DFT results

HSE06 on r²SCAN geometries predicts that a Zn atom (bonded to 4 O; 3.75 Å from the defect) at an O vacancy holding one H (charge +1; as H on metal; the missing O was bonded to 2 Ga and 1 Zn; nearest metals Ga at 1.8 Å, Zn at 2.0 Å, Ga at 2.8 Å, In at 2.9 Å and In at 3.4 Å) in amorphous InGaZnO4 (remark: such values missed their lab check; a learned potential made the glass; includes a lasting rearrangement of the glass) has a ⁶⁷Zn quadrupolar coupling constant C_Q of 17.9 MHz.
ωB97M-V//PBE0-D3(BJ) predicts that the gas-phase reaction GeMe3(NHiPr) → GeMe3(NH2) + propene (remark: not checked against measurements) has a ΔH(298 K) of reaction of 65.0 kJ/mol, a reaction Gibbs free energy at 298 K and 1 bar of 11 kJ/mol, a reaction Gibbs free energy at 500 K and 1 bar of -27 kJ/mol and a reaction Gibbs free energy at 700 K and 1 bar of -66 kJ/mol.
RPBE at r²SCAN's lattice predicts that a P_{In} center in cubic In2O3 (charge +2, C2 symmetry, local vibrational mode: the 3rd highest of 4) (remark: its lab check passed, but had no case like this) has a wave number within the harmonic approximation of 849 cm⁻¹.
RPBE ΔSCF on r²SCAN+rVV10 geometries gives a Sn atom (in C6H18N3Sn; bonded to 3 N, and to Ru of the surface) of reacted Sn(NMe2)4 (split into C6H18N3Sn (on Ru) and C2H6N (on Ru)) on adsorbate-free Ru (0001) facet (adsorbed at an areal density of 0.99/nm²) (remark: not checked against measurements; other products may be lower) a core-level Sn 3d5/2 binding-energy shift (relative to Sn bonded to 4 N in gaseous Sn(NMe2)4, after adding the adsorbate-free surface's work function) of -0.90 eV.